First-principles data

r2SCAN meta-GGA predicts that a defect pair of an Y atom occupying a Zr lattice site and a vacancy on the O sublattice in monoclinic zirconium dioxide (O site (3 × Zr, 2.05–2.16 Å), q = +1) (remark: such values missed their lab check) has an initial-state O 1s binding-energy shift from the perfect crystal (one atom 4.6 Å from the defect's centre) of 0.41 eV and an initial-state O 1s binding-energy shift from the perfect crystal (one atom 5.2 Å from the defect's centre) of 0.60 eV.

r2SCAN meta-GGA predicts that a defect pair of a F atom occupying an O lattice site and a La atom occupying an Al lattice site in corundum (aluminum oxide) (charge state -1) (remark: such values missed their lab check) has an initial-state O 1s binding-energy shift from the perfect crystal (one atom 2.4 Å from the defect's centre) of -1.25 eV, an initial-state O 1s binding-energy shift from the perfect crystal (one atom 2.5 Å from the defect's centre) of -0.62 eV, an initial-state O 1s binding-energy shift from the perfect crystal (one atom 2.6 Å from the defect's centre) of -0.72 eV, an initial-state O 1s binding-energy shift from the perfect crystal (one atom 2.8 Å from the defect's centre) of -0.76 eV, an initial-state O 1s binding-energy shift from the perfect crystal (one atom 2.9 Å from the defect's centre) of -0.66 eV and an initial-state O 1s binding-energy shift from the perfect crystal (one atom 3.0 Å from the defect's centre) of -0.37 eV.

r2SCAN meta-GGA gives a defect pair of a Ge atom occupying a La lattice site and a vacancy on the O sublattice in A-type lanthana (Q = +3 e, one O site with CN = 6, d(O–La) = 2.73 Å, the other with CN = 4, d(O–La) = 2.37–2.45 Å) (remark: such values missed their lab check) an initial-state O 1s binding-energy shift from the perfect crystal (one atom 1.5 Å from the defect's centre) of 0.28 eV, an initial-state O 1s binding-energy shift from the perfect crystal (one atom 2.3 Å from the defect's centre) of 1.25 eV, an initial-state O 1s binding-energy shift from the perfect crystal (one atom 3.1 Å from the defect's centre) of 1.26 eV, an initial-state O 1s binding-energy shift from the perfect crystal (one atom 3.8 Å from the defect's centre) of 0.31 eV, an initial-state O 1s binding-energy shift from the perfect crystal (one atom 4.3 Å from the defect's centre) of 0.47 eV and an initial-state O 1s binding-energy shift from the perfect crystal (one atom 4.6 Å from the defect's centre) of 1.20 eV.

r2SCAN meta-GGA gives an Ag atom occupying a Hf lattice site in ordered Hf0.5Zr0.5O2 (space group No. 7) (polar orthorhombic, layer-by-layer Hf/Zr ordering on (001), defect charge -1) (remark: such values missed their lab check) an initial-state O 1s binding-energy shift from the perfect crystal (one atom 2.7 Å from the defect's centre) of -0.58 eV, an initial-state O 1s binding-energy shift from the perfect crystal (one atom 3.2 Å from the defect's centre) of -0.08 eV and an initial-state O 1s binding-energy shift from the perfect crystal (one atom 3.6 Å from the defect's centre) of -0.13 eV.

r2SCAN meta-GGA gives a defect pair of a Ba atom occupying a Hf lattice site and a F atom occupying an O lattice site in baddeleyite-type hafnia (O site (3 × Hf, 2.04–2.14 Å), q = -1) (remark: such values missed their lab check) an initial-state O 1s binding-energy shift from the perfect crystal (mean over 2 atoms 3.3 Å from the defect's centre) of -0.14 eV, an initial-state O 1s binding-energy shift from the perfect crystal (one atom 3.5 Å from the defect's centre, the lower in value of 2 sorts there) of -0.22 eV, an initial-state O 1s binding-energy shift from the perfect crystal (one atom 3.5 Å from the defect's centre, the higher in value of 2 sorts there) of -0.04 eV, an initial-state O 1s binding-energy shift from the perfect crystal (one atom 3.6 Å from the defect's centre, the lower in value of 2 sorts there) of -0.52 eV, an initial-state O 1s binding-energy shift from the perfect crystal (one atom 3.6 Å from the defect's centre, the higher in value of 2 sorts there) of -0.09 eV and an initial-state O 1s binding-energy shift from the perfect crystal (one atom 4.7 Å from the defect's centre) of -0.67 eV.

r2SCAN meta-GGA predicts that a defect pair of a F atom occupying an O lattice site and a Ga atom occupying a Ge lattice site in rutile germania (charge state 0) (remark: such values missed their lab check) has an initial-state O 1s binding-energy shift from the perfect crystal (one atom 1.9 Å from the defect's centre) of -0.14 eV, an initial-state O 1s binding-energy shift from the perfect crystal (mean over 2 atoms 2.1 Å from the defect's centre) of -0.33 eV, an initial-state O 1s binding-energy shift from the perfect crystal (one atom 2.3 Å from the defect's centre) of -0.49 eV, an initial-state Ge 2p binding-energy shift from the perfect crystal (one atom 2.3 Å from the defect's centre) of 0.29 eV, an initial-state Ge 2p binding-energy shift from the perfect crystal (one atom 2.8 Å from the defect's centre) of 0.33 eV and an initial-state O 1s binding-energy shift from the perfect crystal (one atom 2.9 Å from the defect's centre, the 3rd highest in value of 3 sorts there) of -0.46 eV.

r2SCAN meta-GGA gives a defect pair of a F atom occupying an O lattice site and a vacancy on the Zr sublattice in zircon-type ZrSiO4 (charge state -3) (remark: such values missed their lab check) an initial-state O 1s binding-energy shift from the perfect crystal (mean over 3 atoms 3.5 Å from the defect's centre) of -0.43 eV.

r2SCAN meta-GGA predicts that a Ni atom occupying a Ti lattice site in tetragonal STO (charge state 0) (remark: such values missed their lab check) has an initial-state O 1s binding-energy shift from the perfect crystal (mean over 3 atoms 1.9 Å from the defect's centre, the lower in value of 2 sorts there) of 0.24 eV and an initial-state O 1s binding-energy shift from the perfect crystal (mean over 3 atoms 1.9 Å from the defect's centre, the higher in value of 2 sorts there) of 0.29 eV.

r2SCAN meta-GGA predicts that Mg on In's site next to Mo on In's site in bixbyite In2O3 (space group Ia-3) (charge +2, on the In site with 6 O at 2.18 Å and the In site with 6 O at 2.13 to 2.23 Å) (remark: such values missed their lab check) has an initial-state O 1s binding-energy shift from the perfect crystal (one atom 1.3 Å from the defect's centre) of 0.90 eV, an initial-state O 1s binding-energy shift from the perfect crystal (one atom 1.4 Å from the defect's centre) of 1.89 eV, an initial-state O 1s binding-energy shift from the perfect crystal (one atom 2.5 Å from the defect's centre) of 0.31 eV, an initial-state O 1s binding-energy shift from the perfect crystal (one atom 2.7 Å from the defect's centre, the lower in value of 2 sorts there) of 0.24 eV, an initial-state O 1s binding-energy shift from the perfect crystal (one atom 2.7 Å from the defect's centre, the higher in value of 2 sorts there) of 1.76 eV and an initial-state O 1s binding-energy shift from the perfect crystal (one atom 2.8 Å from the defect's centre) of 1.04 eV.

r2SCAN meta-GGA predicts that a defect pair of a La atom occupying a Hf lattice site and a H interstitial defect in zircon-type hafnium orthosilicate (charge state 0) (remark: such values missed their lab check) has an initial-state O 1s binding-energy shift from the perfect crystal (one atom 1.3 Å from the defect's centre) of 1.82 eV, an initial-state O 1s binding-energy shift from the perfect crystal (one atom 1.9 Å from the defect's centre) of -0.44 eV, an initial-state O 1s binding-energy shift from the perfect crystal (one atom 2.3 Å from the defect's centre, the lower in value of 2 sorts there) of -0.38 eV, an initial-state O 1s binding-energy shift from the perfect crystal (one atom 2.3 Å from the defect's centre, the higher in value of 2 sorts there) of -0.02 eV, an initial-state O 1s binding-energy shift from the perfect crystal (one atom 2.9 Å from the defect's centre) of 0.35 eV and an initial-state O 1s binding-energy shift from the perfect crystal (one atom 3.0 Å from the defect's centre) of 0.13 eV.

r2SCAN meta-GGA gives a defect pair of an Al atom occupying a Sc lattice site and a vacancy on the O sublattice in bixbyite scandia (Sc site (6 × O, 2.08–2.16 Å), q = +2) (remark: such values missed their lab check) an initial-state O 1s binding-energy shift from the perfect crystal (mean over 2 atoms 1.8 Å from the defect's centre) of 0.62 eV, an initial-state O 1s binding-energy shift from the perfect crystal (one atom 2.3 Å from the defect's centre) of 0.45 eV, an initial-state O 1s binding-energy shift from the perfect crystal (one atom 2.5 Å from the defect's centre) of 0.36 eV, an initial-state O 1s binding-energy shift from the perfect crystal (one atom 2.8 Å from the defect's centre) of 0.47 eV, an initial-state O 1s binding-energy shift from the perfect crystal (one atom 3.1 Å from the defect's centre) of 0.57 eV and an initial-state O 1s binding-energy shift from the perfect crystal (one atom 3.2 Å from the defect's centre) of 0.76 eV.

r2SCAN meta-GGA gives a defect pair of a Na atom occupying a Sn lattice site and a vacancy on the O sublattice in alpha-stannous oxide (space group No. 129) (charge state +1) (remark: such values missed their lab check) an initial-state O 1s binding-energy shift from the perfect crystal (one atom 2.2 Å from the defect's centre, the lower in value of 2 sorts there) of -0.11 eV, an initial-state O 1s binding-energy shift from the perfect crystal (one atom 2.2 Å from the defect's centre, the higher in value of 2 sorts there) of -0.05 eV, an initial-state O 1s binding-energy shift from the perfect crystal (one atom 3.0 Å from the defect's centre) of -0.23 eV, an initial-state O 1s binding-energy shift from the perfect crystal (one atom 3.2 Å from the defect's centre, the lower in value of 2 sorts there) of 0.21 eV, an initial-state O 1s binding-energy shift from the perfect crystal (one atom 3.2 Å from the defect's centre, the higher in value of 2 sorts there) of 0.27 eV and an initial-state O 1s binding-energy shift from the perfect crystal (mean over 2 atoms 4.1 Å from the defect's centre) of 0.28 eV.

r2SCAN meta-GGA gives a defect pair of a Ca atom occupying a Ga lattice site and a Sn atom occupying a Ga lattice site in beta-gallium(III) oxide (Ga site (6 × O, 1.94–2.07 Å), q = 0) (remark: such values missed their lab check) an initial-state O 1s binding-energy shift from the perfect crystal (one atom 3.4 Å from the defect's centre, the 3rd highest in value of 3 sorts there) of -0.92 eV, an initial-state O 1s binding-energy shift from the perfect crystal (one atom 3.4 Å from the defect's centre, the 2nd highest in value of 3 sorts there) of -0.82 eV and an initial-state O 1s binding-energy shift from the perfect crystal (one atom 3.4 Å from the defect's centre, the highest in value of 3 sorts there) of 0.40 eV.